Relaxed structures from a DFT study of these cases:
- bis(hexafluoroacetylacetonato)copper adsorbed on bare Ru(0001)
- the reaction Cu(hfac)2 → Cu(hfac)* + hfac* (Cu(hfac)2 = bis(hexafluoroacetylacetonato)copper) on bare Ru(0001)
- the reaction Cu(hfac)2 → C10HCuF12O4* + H* (by C-H scission; Cu(hfac)2 = bis(hexafluoroacetylacetonato)copper) on bare Ru(0001)

They can include metastable forms and reference structures, such as a clean host or a free molecule. Learned potentials proposed many of the starting structures, and made any amorphous part.

A slab (C10CuF12H2O4Ru100), relaxed in r2SCAN+rVV10 with the first 50 atoms held:
129
Lattice="13.485 0 0 -6.7425 11.6784 0 0 0 30" pbc="T T F"
Ru 0 1.557 6
Ru 2.697 1.557 6
Ru 5.394 1.557 6
Ru 8.091 1.557 6
Ru 10.788 1.557 6
Ru -1.348 3.893 6
Ru 1.348 3.893 6
Ru 4.045 3.893 6
Ru 6.742 3.893 6
Ru 9.44 3.893 6
Ru -2.697 6.228 6
Ru 0 6.228 6
Ru 2.697 6.228 6
Ru 5.394 6.228 6
Ru 8.091 6.228 6
Ru -4.045 8.564 6
Ru -1.348 8.564 6
Ru 1.348 8.564 6
Ru 4.045 8.564 6
Ru 6.742 8.564 6
Ru -5.394 10.9 6
Ru -2.697 10.9 6
Ru 0 10.9 6
Ru 2.697 10.9 6
Ru 5.394 10.9 6
Ru 1.348 0.779 8.126
Ru 4.045 0.779 8.126
Ru 6.742 0.779 8.126
Ru 9.44 0.779 8.126
Ru 12.136 0.779 8.126
Ru 0 3.114 8.126
Ru 2.697 3.114 8.126
Ru 5.394 3.114 8.126
Ru 8.091 3.114 8.126
Ru 10.788 3.114 8.126
Ru -1.348 5.45 8.126
Ru 1.348 5.45 8.126
Ru 4.045 5.45 8.126
Ru 6.742 5.45 8.126
Ru 9.44 5.45 8.126
Ru -2.697 7.786 8.126
Ru 0 7.786 8.126
Ru 2.697 7.786 8.126
Ru 5.394 7.786 8.126
Ru 8.091 7.786 8.126
Ru -4.045 10.121 8.126
Ru -1.348 10.121 8.126
Ru 1.348 10.121 8.126
Ru 4.045 10.121 8.126
Ru 6.742 10.121 8.126
Ru 0.011 1.556 10.236
Ru 2.704 1.558 10.248
Ru 10.76 1.558 10.212
Ru -1.316 3.91 10.239
Ru 6.738 3.898 10.243
Ru 9.413 3.905 10.211
Ru -2.696 6.229 10.247
Ru 8.075 6.234 10.223
Ru 6.742 8.564 10.25
Ru -5.383 10.894 10.217
Ru 5.388 10.886 10.228
Ru 5.4 1.556 10.264
Ru 8.075 1.559 10.262
Ru 1.356 3.898 10.258
Ru 4.048 3.897 10.266
Ru 0.005 6.233 10.269
Ru 2.694 6.227 10.262
Ru 5.382 6.228 10.271
Ru -4.045 8.561 10.265
Ru -1.346 8.565 10.267
Ru 1.346 8.572 10.264
Ru 4.041 8.569 10.262
Ru -2.694 10.9 10.252
Ru 0.005 10.899 10.258
Ru 2.697 10.902 10.278
Ru 10.839 3.169 12.205
Ru 12.146 0.742 12.256
Ru 1.37 0.793 12.336
Ru 4.049 0.78 12.298
Ru 6.717 0.762 12.317
Ru 9.459 0.834 12.333
Ru 0.035 3.083 12.349
Ru 2.735 3.125 12.303
Ru 5.373 3.123 12.301
Ru -1.349 5.412 12.339
Ru 4.039 5.444 12.308
Ru 1.366 5.46 12.31
Ru 6.712 5.462 12.286
Ru 9.441 5.46 12.301
Ru -2.693 7.79 12.32
Ru 0.017 7.794 12.309
Ru 2.684 7.764 12.303
Ru 5.394 7.756 12.3
Ru 8.086 7.778 12.296
Ru -4.036 10.108 12.316
Ru -1.333 10.118 12.32
Ru 1.339 10.093 12.302
Ru 6.75 10.103 12.343
Ru 8.075 3.119 12.395
Ru 4.059 10.092 12.369
H -2.688 9.361 13.396
C 13.184 0.061 13.915
O -2.351 4.261 14.1
C 0.616 1.147 14.292
C 9.891 4.851 14.292
O 4.649 10.18 14.291
O 9.627 1.628 14.402
Cu 11.505 2.044 14.447
O -0.086 2.382 14.358
C 8.607 2.547 14.438
C 8.718 3.978 14.437
C 5.974 10.438 14.365
F 7.031 0.778 14.769
H 7.867 4.483 14.883
F -2.555 6.842 15.086
F 2.579 0.198 15.275
C 7.47 1.983 15.273
F 6.396 2.781 15.332
C 1.624 1.132 15.427
C 9.964 5.937 15.353
F 6.265 8.322 15.368
F 2.252 2.32 15.509
F 8.804 6.608 15.467
C 6.59 9.628 15.493
F -5.558 9.706 15.518
F 7.863 1.73 16.52
F 1.028 0.909 16.613
F 10.249 5.416 16.559
F 6.132 10.035 16.686
